Within vdW-DF, LaScO₃ (I4/mcm, tetragonal) is found to have a formation energy of -3.77 eV per atom.

PbSnI₄ (R-3m, rhombohedral) was studied in optB88-vdW, where its electron effective mass equals 0.36 electron masses.

TaMnCoAl (F-43m, cubic) was studied in PW91, where its calculated smallest direct gap equals 0.173 eV.

VMo₂GeSi₅ (I4mm, tetragonal) was studied in DFT-PBE, where its calculated band gap equals 0.00 eV.